DFT results

Within MACE-MPA-0+D3(BJ) (machine-learned potential), orthorhombic InGa4As2Sb3 [Imm2] (biaxial ε∥ = +2%, (001) plane) (remark: without LO-TO splitting) is found to have a highest zone-center phonon of 233 cm-1.

Within PET-MAD-S 1.6 (machine-learned potential), MgPdInSn [P3m1] is found to have an elastic constant C44 of 18.97 GPa, a Poisson's ratio (Hill average) of 0.340, a longitudinal speed of sound in a polycrystal of 3.659 km/s, a transverse speed of sound in a polycrystal of 1.800 km/s and an elastic Debye temperature of 211.7 K.

rhombohedral CuInTe2 [R3m] was studied in MACE-MPA-0 (machine-learned potential) (remark: without LO-TO splitting), where its highest zone-center phonon equals 178 cm-1.

Within r²SCAN, cubic HfAuGa [F-43m] is found to have a lattice constant a of 6.213 Å, a density of 12.33 g/cm³ and a mean distance to the nearest neighbour of 2.690 Å.

Within WC, AgPdZn2 [P4/mmm] (remark: doubtful) is found to have a mean Fermi velocity of 9.477 10⁵ m/s.

Within PET-OMat-S (machine-learned potential), Sn2AsS [R-3m] (-3.6% uniaxial strain along [11-20], other dimensions held) is found to have an energy relative to the unstrained cell of 10.09 meV/atom and a uniaxial stress, positive in tension of -3.817 GPa.

tetragonal K2CdSiTe4 [I-42m] (+3.6% [110]/[001] shear strain) was studied in GGA-PBEsol, where its energy relative to the unstrained cell equals 1.048 meV/atom and its shear stress equals 0.297 GPa.

Within r²SCAN, tetragonal Mn2InGa [P4/mmm] (in the Ti2InGa lattice) is found to have a density of states within about 0.2 eV of the Fermi level of 0.665 states/eV per atom, a mean Fermi velocity of 4.350 10⁵ m/s, a spin polarisation near the Fermi level of -48.19 % and a largest spin moment on one atom of 3.919 μB.

Within B3LYP, monoclinic CdHg4S3Te2 [Cm] is found to have a volume of 31.2 Å³/atom.

Sr3InO [Pm-3m] (+2% biaxial strain in the (001) plane) was studied in r²SCAN, where its volume equals 28.4 Å³/atom.

Ba2MgS2I2 [I4/mmm] was studied in r²SCAN, where its formation energy equals -2.15 eV/atom.

Within HSE, tetragonal LuPt2Si2 [I4/mmm] is found to have a calculated band gap of 0.00 eV.

Within vdW-DF-cx, Hf4PtCu [P4/mmm] is found to have a density of states within about 0.2 eV of the Fermi level of 0.581 states/eV per atom.

Ta10MoW [C2/m] (+1.5% biaxial strain in the (001) plane) was studied in r²SCAN, where its calculated band gap equals 0.00 eV.

hexagonal Ta3Ru2In3 [P-62m] was studied in GGA-PBEsol, where its elastic constant C33 equals 315.8 GPa, its elastic constant C44 equals 86.20 GPa, its Poisson's ratio (Hill average) equals 0.306, its longitudinal speed of sound in a polycrystal equals 4.745 km/s, its transverse speed of sound in a polycrystal equals 2.507 km/s and its elastic Debye temperature equals 319.4 K.

Within DFT-LDA, Pb2SiGe3 [P3m1] is found to have a volume of 26.2 Å³/atom.